1. ZrTaO4 (P21/c), (11-1) surface: r²SCAN+rVV10 work function 3.62 eV